Simulation summary

orthorhombic AlCrS3 (Cmc21) / r2SCAN+rVV10 / shear elastic modulus: 26 GPa / E-modulus: 65 GPa